Simulation summary

BaAg2SiSe3S in Cm by r2SCAN => calculated direct gap E$_g$^dir 1.61 eV
Ba8Sr7Ca8EuMo8O48 in P1 by r2SCAN => compression modulus 122 GPa
K2PaCl6 in P21/c by HSE06 => calculated electronic band gap 3.5 eV
cubic copper tantalum telluride (Cu$_3$TaTe$_4$) in P-43m by r²SCAN+rVV10 => weighted surface energy γ̄ (Wulff shape) 0.59 J/m², Wulff shape flatness 1, elongation of the Wulff shape 1, 5 nm particle formation energy -0.165 eV/atom
orthorhombic Y$_2$Ba$_2$O$_5$ in Pbam by r2SCAN => volume per atom 18 A^3/atom
orthorhombic GaCu$_3$Ca$_4$ in Amm2 by PBEsol => magnetization M 0.0 Bohr magnetons per atom
monoclinic Mo$_3$CuBiO$_{12}$ in P2$_1$/c by r2SCAN => shear modulus G 13 GPa, E-modulus 29 GPa
hexagonal Ru$_{14}$B$_9$ in P6$_3$/mmc by r2SCAN => ΔE$_f$ -0.2 eV/atom
orthorhombic Zr$_2$ON$_2$ in Fddd, (101) slab by r2SCAN => surface formation energy 1.2 J/m²
rhombohedral Au$_3$PtTa$_2$Ti$_4$C$_4$ in R-3m by r2SCAN => compression modulus 194 GPa
tetragonal Sc$_7$As$_3$Se in P4/nmm by r2SCAN => volume per atom 20 A^3/atom
CuTiRuO6 in Cmmm, (100) surface by r2SCAN => surface formation energy 0.8 J/m²
Li3Mn3O8 in C2/c by r2SCAN => ΔE$_f$ -2.0 eV/atom
monoclinic SnLa$_2$O in P2$_1$/c by r2SCAN => magnetization M 0.0 Bohr magnetons per atom
rhombohedral HgSr$_2$Li$_6$O$_6$ in R-3 by PBEsol => ΔE$_f$ -1.9 eV/atom
tetragonal SnPbPt$_6$ in I4/mmm by r2SCAN => ΔE$_f$ -0.2 eV/atom